Computed values

[r2SCAN + spin-orbit coupling] HgPbTl2Cl6 [R3, no. 146]: magnitude of the valence-band spin splitting = 1 meV, spin-splitting coefficient α_VB = 0.06 eV Å, spin splitting of the conduction band = 0.00 meV, spin-splitting strength α in the conduction band = 0.17 eV Å
[r2SCAN + spin-orbit coupling] C17H14Cu2I2NP [P-1]: magnitude of the valence-band spin splitting = 0.00 meV, spin-splitting coefficient α_VB = 0.00 eV Å, spin splitting of the conduction band = 0.00 meV, spin-splitting strength α in the conduction band = 0.00 eV Å
[r2SCAN + spin-orbit coupling] NbCsSe3 [Cmc2_1, no. 36]: magnitude of the valence-band spin splitting = 0.00 meV, spin splitting of the conduction band = 15 meV, spin-splitting strength α in the conduction band = 0.11 eV Å
[r2SCAN + spin-orbit coupling] BaSnAs2 [I-42d]: magnitude of the valence-band spin splitting = 0.00 meV, spin-splitting coefficient α_VB = 0.09 eV Å, spin splitting of the conduction band = 13 meV
[r2SCAN + spin-orbit coupling] C2H3O7PU [P2_1/c, no. 14]: magnitude of the valence-band spin splitting = 0.00 meV, spin-splitting coefficient α_VB = 0.00 eV Å, spin splitting of the conduction band = 0.00 meV, spin-splitting strength α in the conduction band = 0.00 eV Å
[r2SCAN + spin-orbit coupling] HgInSBr [P3m1]: magnitude of the valence-band spin splitting = 0.00 meV, spin-splitting coefficient α_VB = 0.05 eV Å, spin splitting of the conduction band = 0.00 meV, spin-splitting strength α in the conduction band = 0.06 eV Å
[r2SCAN + spin-orbit coupling] HSO3F [P212121]: magnitude of the valence-band spin splitting = 0.00 meV, spin splitting of the conduction band = 0.00 meV
[r2SCAN + spin-orbit coupling] RbInO [C2/m]: magnitude of the valence-band spin splitting = 0.00 meV, spin-splitting coefficient α_VB = 0.00 eV Å, spin splitting of the conduction band = 0.00 meV, spin-splitting strength α in the conduction band = 0.00 eV Å